First-principles data

Within r²SCAN, Li$_2$ScMgSnSb [#160] is found to have a free path beyond which half of the heat is carried at 300 K by the Boltzmann equation in r2SCAN of 36.1 nm, a share of the heat-carrying phonons' scattering that is by four-phonon collisions at 300 K by the Boltzmann equation in r2SCAN of 13.3 % and a share of the lattice thermal conductivity in r2SCAN at 300 K that is left in grains of 50 nm of 57 %.

Within r²SCAN, Sn4WO11 [P21/c] is found to have a free path beyond which half of the heat is carried at 300 K by the Boltzmann equation in r2SCAN of 93.3 nm, a mean lattice thermal conductivity with one isotope of each element at 300 K by the Boltzmann equation in r2SCAN of 12.39 W/(m K) and a share of the heat-carrying phonons' scattering that is by four-phonon collisions at 300 K by the Boltzmann equation in r2SCAN of 2.8 %.